Computed values

Within r2SCAN, a pair made of a gallium-on-arsenic antisite and a selenium atom occupying an arsenic lattice site (Ga_As–Se_As) in GaAs (gallium monoarsenide) (charge -1, atom: Se with 4 Ga at 2.51 to 2.65 Å, part of the defect) is found to have a ground-state partial charge on selenium from Bader analysis of -0.74 e. A pair made of a chlorine atom occupying a selenium lattice site and a molybdenum atom occupying a tungsten lattice site (Cl_Se–Mo_W) in 2H-tungsten(IV) selenide (2H polytype, at the measured lattice, charge +1, atom: Se with 2 W at 2.52 Å, 1 Mo at 2.53 Å and 1 Cl at 3.24 Å, 2.5 Å from the defect) was studied in r2SCAN, where its ground-state partial charge on selenium from Bader analysis equals -0.51 e and its Bader charge difference Δq of Se (defective minus pristine crystal) equals 0.03 e. Within r2SCAN, the selenium vacancy (V_Se) in ZnSe (zinc monoselenide) (charge 0, atom: Se with 4 Zn at 2.38 to 2.48 Å, 4.0 Å from the defect) (remark: the vacancy's electrons may be shared out unevenly) is found to have a ground-state partial charge on selenium from Bader analysis of -0.79 e and a Bader charge difference Δq of Se (defective minus pristine crystal) of 0.01 e.